Computed values

- TaAu (space group P4/nmm), -1.2% uniaxial strain along [100]: PET-OMAD-S (machine-learned potential) (remark: without LO-TO splitting) highest Γ-point phonon frequency 176 cm^-1
- LiPdP (space group F-43m): MACE-MPA-0 (machine-learned potential) (remark: without LO-TO splitting) highest Γ-point phonon frequency 297 cm^-1
- MgHfZn4 (space group P6/mmm): PET-OMAD-S (machine-learned potential) lowest ω_opt(Γ) (< 0 if imaginary) 97.64 cm^-1
- Sc2InAl3N6 (space group P3m1): r²SCAN (remark: without LO-TO splitting) highest Γ-point phonon frequency 764 cm^-1
- SrLaAl2Si2 (space group P-3m1): r²SCAN average volume per atom 24.0 A^3/atom
- WRu2Ni (space group P4/mmm): AM05 average volume per atom 13.0 A^3/atom
- Li3Ti3Ir3SnSi2 (space group Imm2): GGA-PBEsol E_f -0.81 eV atom⁻¹
- ZnNi2Sb (space group Fm-3m): LDA lowest ω_opt(Γ) (< 0 if imaginary) 135.5 cm^-1
- TaWMo4 (space group Cmmm): PBEsol+DMFT largest paramagnetic-state d-shell local moment at long times 0.061 Bohr magnetons, largest equal-time local magnetic moment of any d shell 1.736 Bohr magnetons, m*/m_band 1.062
- Y2AgCu3 (space group P4mm): GGA-PBEsol average volume per atom 17.9 A^3/atom
- SrZnSi2N4 (space group I-4): GGA-PBEsol Debye characteristic temperature from elastic data 548.4 K
- Ba2Ag2SeTeF2 (space group P4mm): GGA-PBEsol elastic modulus C13 41.77 GPa, elastic modulus C33 57.24 GPa, elastic modulus C44 27.43 GPa, Voigt-Reuss-Hill Poisson ratio ν_VRH 0.309, longitudinal acoustic velocity (polycrystalline average) 3.498 km/s, shear sound speed (polycrystalline) 1.839 km/s
- CaRuNiGa2 (space group I-4m2): HSE (remark: without LO-TO splitting) highest Γ-point phonon frequency 294 cm^-1
- K2ScH5 (space group P4/mmm): vdW-DF3-opt1 Debye characteristic temperature from elastic data 324.6 K
- H2ScBr5 (space group P1): rVV10 G_Hill 10.17 GPa, VRH Young's modulus 24.64 GPa, Voigt-Reuss-Hill Poisson ratio ν_VRH 0.212
- Ba2LuTaO6 (space group Fm-3m): r²SCAN (remark: doubtful: the cell's symmetry or starting geometry may have kept it from a lower structure; without LO-TO splitting) highest Γ-point phonon frequency 825 cm^-1
- ZrTaSnSe6 (space group P3m1): rVV10 average volume per atom 25.3 A^3/atom
- CaCu2SiP (space group I4mm): HSE D(E) averaged from about 0.2 eV below to about 0.2 eV above E_F 0.161 states/eV per atom, G_Hill 66.97 GPa, VRH Young's modulus 162.0 GPa, elastic modulus C11 174.7 GPa, elastic modulus C12 41.22 GPa, elastic modulus C13 52.34 GPa
- SrLiN (space group I4mm): GGA-PBEsol (remark: doubtful) average ε_∞ 7.702, long-wavelength refractive index n_∞ averaged over polarisation directions 2.775
- HfScZn2 (space group Fm-3m), lattice fixed to that of HfTiZn2: HSE (remark: without LO-TO splitting) highest Γ-point phonon frequency 264 cm^-1
- La2O3 (space group R-3c): r²SCAN bulk modulus 107 GPa; vs lab value: La2O3 (A-type hexagonal, P-3m1): bulk modulus = 113 GPa
- Mg2Cd2STe3 (space group Cm), biaxially strained by -1.2% in the (001) plane: r²SCAN calculated energy gap 1.72 eV
- MoNbO4 (space group P-42_1m): GGA-PBEsol lowest ω_opt(Γ) (< 0 if imaginary) 111.6 cm^-1
- ZnHfO3 (space group R3c): GGA-PBEsol elastic modulus C33 247.9 GPa, elastic modulus C44 76.48 GPa, maximum zone-centre phonon frequency ω_max of the modelled cell 745.0 cm^-1, Voigt-Reuss-Hill Poisson ratio ν_VRH 0.314, longitudinal acoustic velocity (polycrystalline average) 5.780 km/s, shear sound speed (polycrystalline) 3.013 km/s